Calculated properties

Formula; Case; Method; Remark; Result
hydroxylated m-ZrO2 (001) surface, bridging OH density 7.5 nm⁻², following replacement of 5.6 OH nm⁻² by Cl; 1.07 nm² surface cell; RPBE//r2SCAN+rVV10; -; surface-modification-induced change in vacuum level relative to the electrostatic potential at the slab center 0.99 eV
MoCl4(ads) → MoCl3(ads) + Cl(ads) on Mo(110) at a H precoverage of 5.3 nm⁻²; surface cell area 1.12 nm²; rev-vdW-DF2; "this method missed its lab check on clean surfaces' barriers; the barrier may be too low, as DFT didn't follow the whole path; any barrier to entering the layer is left out"; transition-state energy referenced to the vapour-phase reactant -5.43 eV